We ran DFT-PBEsol on monoclinic ZnPb2SnTe4 in P2/m, No. 10 and found that its bulk modulus is 48 GPa.
When trigonal Ca2YS3 in P-3m1, No. 164 (uniaxially strained by -1.5% along [0001]) is calculated with DFT-PBEsol, the density of states within about 0.2 eV of the Fermi level is 0.219 states/eV per atom, the energy relative to the unstrained cell is 1.444 meV/atom and the uniaxial stress, positive in tension is -1.409 GPa.
We ran r2SCAN+D3(BJ) on N2H8AtCl in F-43m and found that its static dielectric constant is 10.
We ran hybrid DFT (HSE06) on tetragonal Y4AgAl3 in I4/mmm, No. 139 and found that its density of states within about 0.2 eV of the Fermi level is 0.407 states/eV per atom, its shear modulus (Hill average) is 34.73 GPa, its Young's modulus (Hill average) is 88.86 GPa, its elastic constant C11 is 127.8 GPa, its elastic constant C12 is 12.35 GPa and its elastic constant C13 is 60.59 GPa.
When Y2TaNbO8 in P2 is calculated with SevenNet-0+D3(BJ) (machine-learned potential), the formation energy is -3.3 eV per atom.
When cubic CaLaPdAu in F-43m, No. 216 is calculated with revTPSS, the density of states within about 0.2 eV of the Fermi level is 0.603 states/eV per atom and the mean Fermi velocity is 5.797 10⁵ m/s.
We ran PBEsol+DMFT on tetragonal TiIrFeGe in I-4m2, No. 119 and found that its largest lasting moment of a d shell in the paramagnet is 0.509 μB, its largest instantaneous moment of a d shell is 1.752 μB and its mass enhancement of the quasiparticles is 1.683.
When monoclinic YAlGe in P21/m, No. 11 is calculated with DFT-PBEsol, the density of states within about 0.4 eV of the Fermi level is 0.305 states/eV per atom and the highest zone-centre vibration of the computed cell is 311.2 cm⁻¹.
We ran DFT (r2SCAN) on KLiGeF6 in P312 and found that its static dielectric constant is 5.
When rhombohedral BaAgCuZn in R3m, No. 160 is calculated with SevenNet-l3i5 (machine-learned potential), the formation energy is -0.2 eV per atom.
When tetragonal HfPd6Zn in P4/mmm, No. 123 (under biaxial strain of +1.5% in the (001) plane) is calculated with DFT (r2SCAN) (remark: without LO-TO splitting), the highest zone-center phonon frequency is 208 cm⁻¹.
When Cs2Cu2SSe in Amm2 is calculated with MACE-MPA-0+D3(BJ) (machine-learned potential), the formation energy is -0.7 eV per atom.
When Na2Cu2TiTe4 in C2/m is calculated with DFT (r2SCAN), the mean distance from the Ti site to its 6 nearest neighbours is 2.827 Å.
We ran rev-vdW-DF2 on Pd6In3Tl2Ga in Cmmm and found that its density of states within about 0.4 eV of the Fermi level is 0.348 states/eV per atom.
We ran r2SCAN+D3(BJ) on As2Se3 in C2/m (-1.5% uniaxial strain along [010]) (remark: without LO-TO splitting) and found that its highest zone-center phonon frequency is 256 cm⁻¹.
We ran DFT (LDA) on monoclinic KZrPO5 in C2/c, No. 15 (remark: doubtful: it includes the strain energy of another functional's geometry) and found that its formation energy is -3.1 eV per atom.
We ran DFT-PBEsol on monoclinic AlIn3Si2S2 in C2, No. 5 and found that its bulk modulus is 56 GPa.
When monoclinic PbSi3C6 in Cm, No. 8 (at 10 gigapascals) is calculated with PET-OMat-S (machine-learned potential), the volume is 10 Å³ per atom.
When orthorhombic Zn4SSe2Te in Amm2, No. 38 is calculated with DFT-PBEsol, the formation energy is -0.6 eV per atom.
We ran DFT (r2SCAN) on GaAl2NAs2 in Cm and found that its density is 4.242 g/cm³, its mean distance to the nearest neighbour is 2.181 Å and its mean distance from Ga to its 3 nearest neighbours is 2.237 Å.
When hexagonal VWSe2Te2 in P-6m2, No. 187 is calculated with rVV10+SOC, the density of states within about 0.2 eV of the Fermi level is 0.275 states/eV per atom, the largest spin moment on one atom is 0.884 μB and the largest orbital moment on one atom, in size is 0.002 μB.
We ran DD-r2SCANH on monoclinic Sc4TiO8 in C2/m, No. 12 (under biaxial strain of +1.5% in the (010) plane, other dimensions fixed) and found that its calculated smallest direct gap is 5.361 eV.
When cubic Mg3PBr3 in Pm-3m, No. 221 is calculated with DFT (r2SCAN), the hole mass (harmonic mean over directions) is 0.591 m_e.
When tetragonal Ta4Au in I4/m, No. 87 is calculated with HISS, the calculated band gap is 0.0 eV.
We ran evGW@r2SCAN on ScBiSbInO6 in R3 (at 2 GPa) and found that its calculated smallest direct gap is 4.823 eV.
We ran DD-r2SCANH on monoclinic lutetium hafnate (Lu2Hf2O7) in C2/m, No. 12 (keeping the La2Hf2O7 lattice) and found that its calculated smallest direct gap is 6.848 eV.
When tetragonal Ti3Cu4 in I4/mmm, No. 139 (uniaxially strained by -1% along [001]) is calculated with MACE-MPA-0 (machine-learned potential), the lowest optical phonon at the zone centre (negative if imaginary) is 108.0 cm⁻¹.
When cubic RbNa2P in Fm-3m, No. 225 is calculated with DFT-PBEsol, the hole mass (harmonic mean over directions) is 0.272 m_e, the shear modulus (Hill average) is 10.80 GPa, the Young's modulus (Hill average) is 28.16 GPa, the elastic constant C11 is 43.59 GPa and the elastic constant C12 is 14.11 GPa.
We ran r2SCAN+D4 on orthorhombic LiSb3O4I2 in Amm2, No. 38 and found that its mean electron effective mass is 0.41 electron masses.
We ran DFT-PBEsol on monoclinic Sn2SSeTe2 in C2, No. 5 and found that its lattice constant a is 12.98 Å, its lattice constant b is 6.324 Å, its lattice constant c is 4.655 Å, its density is 5.562 g/cm³, its mean distance to the nearest neighbour is 2.614 Å and its β of the conventional cell is 109.4 °.
We ran DFT (LDA) on orthorhombic Nb2TaMo in Pmmm, No. 47 and found that its calculated band gap is 0.0 eV.
We ran hybrid DFT (HSE06) on trigonal LaPtBiO6 in P312, No. 149 and found that its calculated smallest direct gap is 3.445 eV and its hole mass (harmonic mean over directions) is 2.022 m_e.